First-principles data

| Crystal | Space group | System | Theory | Calculated E_gap [eV] | measured |
|---|---|---|---|---|---|
| wurtzite AlN | P63mc | at 3 GPa | GW (G0W0 from PBEsol) | 5.91 | AlN (2H, P63mc) at ambient pressure: band gap = 6.2 eV (direct) |
| sphalerite (ZnS) | - | pressurized to 7.5 GPa | LDA+U | 2.68 | ZnS (cubic, F-43m) at ambient pressure: band gap = 3.67 eV (298 K) |